First-principles data

At the PBEsol on HSE06 geometries level, Tc at the Zn position in zincite (OZn) (charge +1, spin 2, about Cs symmetry, nucleus: Tc with 5 O at 2.05 to 2.19 Å, part of the defect and with the most spin) (remark: transition-metal guests' couplings missed their lab check; the orbital term is left out, and may be large) shows an isotropic ⁹⁹Tc hyperfine coupling a of -141 MHz and an axial ⁹⁹Tc hyperfine coupling b (A∥ = a + 2b) of -24.8 MHz.